DFT results

tetragonal BaHg3Te (space group No. 129) | r²SCAN | localized surface plasmon resonance quality factor −ε1/ε2 at 555 nm: 0.00 | power reflection coefficient at 555 nm: 39 % | T_vis (daylight, 10 nm thick film): 37 % | reflectance contrast between polarisations at 555 nm: 10 points